Calculated properties

We ran r2SCAN on HSE06 geometries on O_i in wurtzite AlN (charge -1, spin 1/2, about Cs symmetry, nucleus: Al with 5 N at 1.92 to 2.05 Å, 2.05 Å from the atom with the most spin) (remark: this charge is never the stable one) and found that its quadrupole coupling constant CQ(²⁷Al) is 2.06 MHz and its Voronoi atomic spin population ρ is 0.018 electrons. We ran r2SCAN on HSE06 geometries on Hf_Al in alpha-Al2O3 in R-3c (charge 0, spin 1/2, about C3 symmetry, nucleus: Al with 6 O at 1.86 to 2.00 Å, 2.78 Å from the atom with the most spin) and found that its quadrupole coupling constant CQ(²⁷Al) is 2.08 MHz and its Voronoi atomic spin population ρ is 0.008 electrons. When Al_Si in alpha-quartz SiO2 (charge +1, spin 1, about C2 symmetry, nucleus: Al with 4 O at 1.67 to 1.80 Å, part of the defect, 1.8 Å from the atom with the most spin) is calculated with r2SCAN on HSE06 geometries (remark: HSE06, which gave the structure, may spread the hole too far), the quadrupole coupling constant CQ(²⁷Al) is -13.5 MHz and the Voronoi atomic spin population ρ is -0.021 electrons.